Calculated properties

Task: estimate the r2SCAN meta-GGA result for tetragonal Zr4Ir4Si7 [#139].
Answer: total magnetic moment per atom 0.00 Bohr magnetons per atom

Q: What does r2SCAN meta-GGA give for hexagonal Hf4Al3 [#191] (no spin)?
A: The ρ_calc is 9.90 g/cm3, the energy of cohesion is 5.62 eV atom⁻¹ and the DOS(E_F) is 0.331 per eV per atom.
As measured, Hf4Al3 (P6/mmm) has a density of 9.844 g/cm³ (X-ray).

Q: What does PBEsol+DMFT at 600 K with a fixed double counting give for rhombohedral V2Ni3Si [#166] (double counting: fixed, kelvin: 600)?
A: The proportion of states on the magnetic ions at the poorer edge of the DMFT band gap, defined as 0 if the gap is absent or set by a broad band is 0.0 %.

Task: estimate the HSEsol result for tetragonal KCu2P [#129].
Answer: formation enthalpy -0.32 eV atom⁻¹

Task: estimate the DFT (PBE) result for YScS3 [Pnma].
Answer: ρ_calc 3.57 g/cm3, E_hull (compound itself excluded from the hull) 15 meV per atom and energy of cohesion 5.51 eV atom⁻¹
Experimentally, YScS3 (orthorhombic, Pna21) has a density of 3.63 g/cm³ (single crystal, X-ray density).

Q: What does PBEsol+DMFT at 600 K with a fixed double counting give for hexagonal NiNb4S8 [#194]?
A: The proportion of states on the magnetic ions at the poorer edge of the DMFT band gap, defined as 0 if the gap is absent or set by a broad band is 0.0 %.

Q: What does r2SCAN meta-GGA give for trigonal Ba3MgRe2O9 [#164]?
A: The average volume per atom is 13.2 Å³/atom.

Task: estimate the r2SCAN meta-GGA result for rhombohedral CsAl(CO3)2 [#167].
Answer: average volume per atom 13.1 Å³/atom

Task: estimate the r2SCAN meta-GGA result for Li5CuTl2Pb [Cmmm].
Answer: formation enthalpy -0.18 eV atom⁻¹

Task: estimate the PBEsol+DMFT at 600 K, paramagnetic result for tetragonal BeCoSiO4 [#82] (double counting: following, kelvin: 600).
Answer: largest long-lived local moment along one axis in paramagnetic DMFT 2.9 μB and largest instantaneous local magnetic moment along one axis from DMFT 2.91 μB

Q: What does DFT (PBE) give for triclinic Y2Hf5O13 [#1]?
A: The average volume per atom is 12.2 Å³/atom.

Task: estimate the r2SCAN meta-GGA result for orthorhombic RbK2Fe2S4 [#63].
Answer: total magnetic moment per atom 0.00 Bohr magnetons per atom